Compound & Symmetry & Functional & Result \\
\hline
HfPd$_{3}$ & R-3m & r²SCAN & nearest neighbours (Pd–Pd) 2.77 Å; nearest neighbours (Hf–Pd) 2.80 Å \\
NiZn$_{15}$ & P-6m2 & r²SCAN & nearest neighbours (Ni–Zn) 2.58 Å; nearest neighbours (Zn–Zn) 2.61 Å \\
Cr$_{3}$Al$_{4}$ & I4/mmm & r²SCAN & nearest neighbours (Cr–Cr) 2.52 Å; nearest neighbours (Cr–Al) 2.59 Å \\
TiNb$_{2}$In$_{2}$ & R-3m & r²SCAN & nearest neighbours (Ti–Nb) 2.79 Å; nearest neighbours (In–In) 2.86 Å \\
FeNiZn & I4mm & r²SCAN & nearest neighbours (Fe–Ni) 2.48 Å; nearest neighbours (Ni–Zn) 2.52 Å \\
Y$_{2}$Ru$_{2}$CP$_{2}$ & C2/m & r²SCAN & nearest neighbours (Ru–C) 1.88 Å; nearest neighbours (Ru–P) 2.32 Å; nearest neighbours (Y–C) 2.62 Å \\
antifluorite K2Se & Fm-3m & r2SCAN+rVV10 & nearest neighbours (K–Se) 3.30 Å \\
PdH2I4 & P-1 & r2SCAN+rVV10 & nearest neighbours (H–I) 1.62 Å; nearest neighbours (Pd–I) 2.64 Å \\
HfTi2AgN & No. 123 & r²SCAN & nearest neighbours (Ti–N) 2.07 Å; nearest neighbours (Hf–N) 2.21 Å; nearest neighbours (Hf–Ag) 2.93 Å \\
Ba$_{3}$Au$_{4}$Al$_{2}$ & C2/m & r²SCAN & nearest neighbours (Au–Al) 2.57 Å; nearest neighbours (Ba–Au) 3.27 Å \\
Sr2NiIrZn6 & R-3m & r²SCAN & nearest neighbours (Ni–Zn) 2.30 Å; nearest neighbours (Ir–Zn) 2.46 Å; nearest neighbours (Sr–Zn) 3.33 Å \\
V$_{5}$Pt$_{4}$Ga & P4/mmm & r²SCAN & nearest neighbours (V–Pt) 2.70 Å; nearest neighbours (Ga–Ga) 2.71 Å; nearest neighbours (Pt–Pt) 2.71 Å; nearest neighbours (V–V) 2.71 Å \\
LuIr$_{2}$ & Fd-3m & r²SCAN & nearest neighbours (Ir–Ir) 2.64 Å; nearest neighbours (Lu–Ir) 3.09 Å \\
LiCuIn$_{2}$Se$_{4}$ & I-4 & r2SCAN+rVV10 & nearest neighbours (Cu–Se) 2.42 Å; nearest neighbours (Li–Se) 2.51 Å; nearest neighbours (In–Se) 2.60 Å \\
CaBi2TeO8 & Cmmm & r²SCAN & nearest neighbours (Te–O) 1.93 Å; nearest neighbours (Bi–O) 2.15 Å; nearest neighbours (Ca–O) 2.26 Å \\
MgCuGa$_{2}$ & Cmcm & r²SCAN & nearest neighbours (Cu–Ga) 2.48 Å; nearest neighbours (Mg–Cu) 2.66 Å \\
SrLa$_{12}$Ni$_{6}$ & Im-3 & r²SCAN & nearest neighbours (Ni–Ni) 2.55 Å; nearest neighbours (La–Ni) 2.73 Å; nearest neighbours (Sr–La) 3.91 Å \\
Hf$_{3}$ZnGa$_{3}$ & C2/m & r²SCAN & nearest neighbours (Zn–Ga) 2.41 Å; nearest neighbours (Ga–Ga) 2.49 Å; nearest neighbours (Hf–Ga) 2.76 Å \\
Rb$_{2}$KTl$_{3}$Br$_{6}$ & C2/m & r2SCAN+rVV10 & nearest neighbours (K–Br) 3.26 Å; nearest neighbours (Tl–Br) 3.29 Å; nearest neighbours (Rb–Br) 3.37 Å \\
Sr$_{2}$MnSnO$_{6}$ & P4/mmm & r2SCAN+U & nearest neighbours (Mn–O) 1.86 Å; nearest neighbours (Sn–O) 1.97 Å; nearest neighbours (Sr–O) 2.70 Å \\
BaAg$_{4}$Br$_{6}$ & I-42m & r2SCAN+rVV10 & nearest neighbours (Ag–Br) 2.63 Å; nearest neighbours (Ba–Br) 3.34 Å \\
Y$_{4}$SiTe$_{2}$S & P2/m & r2SCAN+rVV10 & nearest neighbours (Y–Si) 2.80 Å; nearest neighbours (Y–S) 2.82 Å; nearest neighbours (Y–Te) 3.10 Å \\
Y3Cu2B2N3 & I4/mmm & r²SCAN & nearest neighbours (B–N) 1.44 Å; nearest neighbours (Cu–B) 2.19 Å; nearest neighbours (Y–N) 2.33 Å \\
YScZn$_{2}$ & P4/mmm & r²SCAN & nearest neighbours (Sc–Zn) 2.99 Å; nearest neighbours (Y–Zn) 2.99 Å \\
Zr$_{2}$AuGa$_{3}$ & Fmmm & r²SCAN & nearest neighbours (Ga–Ga) 2.50 Å; nearest neighbours (Au–Ga) 2.53 Å; nearest neighbours (Zr–Ga) 2.98 Å; nearest neighbours (Zr–Au) 2.99 Å \\
CsBiBeS$_{3}$ & P2$_{1}$/m & r2SCAN+rVV10 & nearest neighbours (Be–S) 2.10 Å; nearest neighbours (Bi–S) 2.64 Å; nearest neighbours (Cs–S) 3.47 Å \\
Ca$_{2}$AuP & Fm-3m & r²SCAN & nearest neighbours (Ca–Au) 3.09 Å; nearest neighbours (Ca–P) 3.09 Å \\
Fe$_{3}$Pt & I4/mmm & r²SCAN & nearest neighbours (Fe–Fe) 2.56 Å; nearest neighbours (Fe–Pt) 2.56 Å \\
LaCoIn & C2/m & r²SCAN & nearest neighbours (La–Co) 2.37 Å; nearest neighbours (Co–In) 2.68 Å \\
ordered Rb$_{0.75}$K$_{0.25}$Br & Cmmm & r2SCAN+rVV10 & nearest neighbours (K–Br) 3.33 Å; nearest neighbours (Rb–Br) 3.39 Å \\
Y$_{5}$Se$_{2}$S$_{5}$ & C2/m & r²SCAN & nearest neighbours (Y–S) 2.68 Å; nearest neighbours (Y–Se) 2.77 Å \\
Na$_{3}$TaF$_{8}$ & C2/c & r²SCAN & nearest neighbours (Ta–F) 1.99 Å; nearest neighbours (Na–F) 2.22 Å \\